First-principles data

Cu3AgZn2Si2Se8 (C2) by GGA-PBEsol → volume 21.5 Å³/atom